Calculated properties

When a short-circuited Mo(110)/wurtzite Al₀.₆₇Sc₀.₃₃N(0001)/Mo(110) capacitor (8 cation planes thick, ordered alloy with zigzag chains of the rarer cation, bcc Mo strained to fit the film, abrupt single-domain model, with Hf in place of all the outermost cations at its top interface, polarized toward the top interface, planes counted from the interface that the polarization points away from) is calculated with r2SCAN+rVV10 (remark: not checked against measurements), the cation ⟨q_Bader⟩ in cation layer 7 is 2.23 e and the cation ⟨q_Bader⟩ in cation layer 8 is 1.81 e.